With r²SCAN ΔSCF, we obtain for an O atom (of a hydroxyl; neighbours Ga at 1.87 Å (which has 5 O), In at 2.16 Å (6 O); H at 0.994 Å; 0.99 Å from the defect) at interstitial H (charge -1; as a hydroxyl; nearest metals Ga at 2.4 Å, In at 2.6 Å, Ga at 2.8 Å, In at 3.0 Å and In at 3.1 Å) in a-In-Ga-O (cation ratio In:Ga = 2:1) (remark: a learned potential made the glass; metals trap two of the electrons, and in HSE06 such forms are almost never as stable as charge +1; without the cell's charged background, about 0.2 eV higher per unit of positive charge) a core-level O 1s binding-energy shift (relative to its element's mean in the defect-free film) of 1.17 eV.